DFT results

- rhombohedral PbCr₂Tl₂O₈ [R3̄m, #166], neutral vacant Cr site (VCr), relative to the pure elements, supercell of 26 atoms: DFT (PBEsol) E_f 10.29 eV
- stannite Cu2HgSiTe4 [I-42m], (100) surface, 9.1 Å film: hybrid DFT (HSE06) electron affinity χ 4.74 eV
- monoclinic VTeI [P2₁/m, #11], atomically thin sheet, 1-layer: r2SCAN+D3(BJ) cleavage energy 0.31 J/m²
- tetragonal Fe₂GdB₂ [I4/mmm, #139], (100) surface plane, t_film = 7.2 Å: hybrid DFT (HSE06) (remark: doubtful: it includes the strain energy of another functional's geometry) specific surface energy 1.67 J/m²
- rhombohedral AuSr₂N [R3̄m, #166], (112̄0) surface plane, t_film = 5.7 Å: rev-vdW-DF2 WF 2.89 eV
- AuCu2Zn [I4/mmm]: DFT (r2SCAN) density of states within about 0.4 eV of the Fermi energy 0.282 states/eV per atom
- SbSe2 [P-3m1], sheet, 2 layers: rVV10 WF 5.60 eV
- tetragonal Ag₅Au [P4/mmm, #123]: DFT (r2SCAN) volume per atom 17.3 Å³/atom
- hexagonal Nb₃ZrN₄ [P6̄m2, #187]: DFT (PBEsol) lowest optical phonon frequency at Γ (imaginary shown as negative) 120.3 cm⁻¹
- MgRh2Bi4 [R-3m], (10-11) surface, 11.6 Å film: rev-vdW-DF2 (remark: doubtful: it includes the strain energy of another functional's geometry) specific surface energy 0.76 J/m²
- tetragonal SnAuNi₂ [I4/mmm, #139], (101) surface plane, t_film = 4.4 Å: DFT (r2SCAN) average distance from each atom to its closest neighbor 2.575 Å, slab thickness between the outermost nuclei 2.716 Å, shortest interatomic contact 2.527 Å
- orthorhombic Bi₃Pd₈Sr₄Sb [Fmm2, #42]: PET-OMat-S (machine-learned potential) volume per atom 25.0 Å³/atom
- orthorhombic Sn₄CoSc [Fmmm, #69], neutral Sc-on-Sn antisite defect (ScSn) (site 2 of 2), periodic cell with 24 atoms: hybrid DFT (HSE06) density of states within about 0.4 eV of the Fermi energy 0.379 states/eV per atom
- cubic Mn₄WNb [F4̄3m, #216]: DFT (r2SCAN) density of states within about 0.4 eV of the Fermi energy 0.995 states/eV per atom, DOS spin polarization near EF 37.82 %, maximum local spin moment 1.896 μB
- tetragonal GaNi₂Ti₂ [P4/mbm, #127], neutral Ti-on-Ga antisite defect (TiGa), relative to the pure elements, supercell of 30 atoms: rMS-RPBEl (remark: doubtful: it includes the strain energy of another functional's geometry) E_f 1.28 eV
- monoclinic In₄La₃Mg₂ [C2/m, #12], (110) surface plane, t_film = 9.0 Å: PET-MAD-S 1.6 (machine-learned potential) specific surface energy 0.86 J/m²
- Si8C7Ge [Pmm2], neutral C vacancy (site 3 of 5), 32-atom cell, from the pure elements: MACE-MPA-0 (machine-learned potential) E_f 1.54 eV
- rhombohedral TiBi₂CaO₆ [R3, #146], Cd substituting for Bi (CdBi) (3-fold site), sublattice concentration 1/6: DFT-LDA (remark: doubtful: the moment doesn't fit the electron count, so bands are partly filled on this k-mesh) M_tot per cell 0.852 μB, maximum local spin moment 0.115 μB
- monoclinic Rh₃PdLa₄ [Cm, #8]: DFT (PBEsol) volume per atom 23.1 Å³/atom
- monoclinic IrMgO₄ [P2₁/c, #14], (001) surface plane, t_film = 10.0 Å: DFT (r2SCAN) specific surface energy 1.39 J/m²
- hexagonal Nb₃Se₄ [P6₃/m, #176], La substituting for Nb (LaNb), sublattice concentration 1/12: N12 density of states within about 0.4 eV of the Fermi energy 0.437 states/eV per atom
- trigonal Ga₂TaSr₃O₉ [P3̄m1, #164], neutral vacant Sr site (VSr) (site 1 of 2), relative to the pure elements, supercell of 30 atoms: DFT (PBEsol) E_f 9.23 eV
- tetragonal In₃MoZr₄ [P4/mmm, #123], Ta substituting for Zr (TaZr) (13-fold site), sublattice concentration 1/16: DFT (PBEsol) density of states within about 0.4 eV of the Fermi energy 0.640 states/eV per atom
- Ir4SbAs3Te4 [P1]: hybrid DFT (HSE06) mixing enthalpy with respect to Pca21 IrAsTe and Pca21 IrSbTe 20.36 meV per atom